Within r2SCAN meta-GGA, the (010) face of AgCuLa2 in #31 (22.4 Å film) is found to have an E_surf of 1.0 J m⁻².